ordered Hf₀.₅Zr₀.₅O₂ (Cmmm), La substituting for Zr, with the pure elements as reservoirs / rev-vdW-DF2 with HSE06 band edges (remark: not checked against measurements) / formation energy with Fermi level in mid gap 1.88 eV / most stable charge with Fermi level in mid gap -1 e
zirconia (Pca2₁), W substituting for Zr, with the pure elements as reservoirs / rev-vdW-DF2 with HSE06 band edges (remark: not checked against measurements) / formation energy with Fermi level in mid gap 4.69 eV / most stable charge with Fermi level in mid gap 2 e